First-principles data

Within DFT-r2SCAN, Au<sub>5</sub>Cu<sub>5</sub>Ca<sub>2</sub> (space group Pmmm) is found to have a reflectivity at 450 nm of 52 %, a reflectivity at 550 nm of 61 %, a reflectivity at 633 nm of 69 % and a reflectivity at 650 nm of 71 %.

Sc<sub>5</sub>S<sub>2</sub> (space group C2/c) was studied in DFT-r2SCAN, where its reflectivity at 450 nm equals 39 %, its reflectivity at 550 nm equals 45 %, its reflectivity at 633 nm equals 46 % and its reflectivity at 650 nm equals 46 %.

AuAg<sub>2</sub>Ca<sub>8</sub> (space group C2/m) was studied in DFT-r2SCAN, where its reflectivity at 450 nm equals 67 %, its reflectivity at 550 nm equals 73 %, its reflectivity at 633 nm equals 75 % and its reflectivity at 650 nm equals 75 %.

Zr4CoBi2 (space group I4/mcm) was studied in DFT-r2SCAN, where its reflectivity at 450 nm equals 46 %, its reflectivity at 550 nm equals 51 %, its reflectivity at 633 nm equals 49 % and its reflectivity at 650 nm equals 49 %.

Within DFT-r2SCAN, IrNiMg<sub>2</sub>Ge<sub>2</sub> (space group Ibam) is found to have a reflectivity at 450 nm of 35 %, a reflectivity at 550 nm of 47 %, a reflectivity at 633 nm of 47 % and a reflectivity at 650 nm of 48 %.

AlCu<sub>4</sub>Sr<sub>2</sub>Si<sub>3</sub> (space group P-4m2) was studied in DFT-r2SCAN, where its reflectivity at 450 nm equals 35 %, its reflectivity at 550 nm equals 49 %, its reflectivity at 633 nm equals 55 % and its reflectivity at 650 nm equals 56 %.

LaPtIn5 (space group P4/mmm) was studied in DFT-r2SCAN, where its reflectivity at 450 nm equals 59 %, its reflectivity at 550 nm equals 63 %, its reflectivity at 633 nm equals 66 % and its reflectivity at 650 nm equals 66 %.

Rh<sub>3</sub>ScP<sub>2</sub> (space group C2/m) was studied in DFT-r2SCAN, where its reflectivity at 450 nm equals 47 %, its reflectivity at 550 nm equals 51 %, its reflectivity at 633 nm equals 52 % and its reflectivity at 650 nm equals 52 %.

Within DFT-r2SCAN, BaRh2Al5 (space group Immm) is found to have a reflectivity at 450 nm of 42 %, a reflectivity at 550 nm of 53 %, a reflectivity at 633 nm of 60 % and a reflectivity at 650 nm of 62 %.

Within DFT-r2SCAN, SnIn<sub>2</sub>Pt<sub>2</sub>RhY<sub>3</sub> (space group Amm2) is found to have a reflectivity at 450 nm of 49 %, a reflectivity at 550 nm of 48 %, a reflectivity at 633 nm of 47 % and a reflectivity at 650 nm of 46 %.

In<sub>2</sub>Pt<sub>6</sub>H (space group Fm-3m) was studied in DFT-r2SCAN, where its reflectivity at 450 nm equals 61 %, its reflectivity at 550 nm equals 71 %, its reflectivity at 633 nm equals 70 % and its reflectivity at 650 nm equals 68 %.

Within DFT-r2SCAN, AlIrTi (space group P6<sub>3</sub>/mmc) is found to have a reflectivity at 450 nm of 58 %, a reflectivity at 550 nm of 58 %, a reflectivity at 633 nm of 63 % and a reflectivity at 650 nm of 64 %.

Within DFT-r2SCAN, Sn<sub>4</sub>AuRh<sub>2</sub> (space group R-3m) is found to have a reflectivity at 450 nm of 55 %, a reflectivity at 550 nm of 51 %, a reflectivity at 633 nm of 52 % and a reflectivity at 650 nm of 53 %.

ZnPt<sub>2</sub> (space group Pnma) was studied in DFT-r2SCAN, where its reflectivity at 450 nm equals 60 %, its reflectivity at 550 nm equals 67 %, its reflectivity at 633 nm equals 67 % and its reflectivity at 650 nm equals 68 %.

Sr3Pt2Ga4 (space group C2/m) was studied in DFT-r2SCAN, where its reflectivity at 450 nm equals 48 %, its reflectivity at 550 nm equals 55 %, its reflectivity at 633 nm equals 53 % and its reflectivity at 650 nm equals 53 %.

ZnV<sub>4</sub>C<sub>2</sub>As (space group P-6m2) was studied in DFT-r2SCAN, where its reflectivity at 450 nm equals 53 %, its reflectivity at 550 nm equals 55 %, its reflectivity at 633 nm equals 55 % and its reflectivity at 650 nm equals 56 %.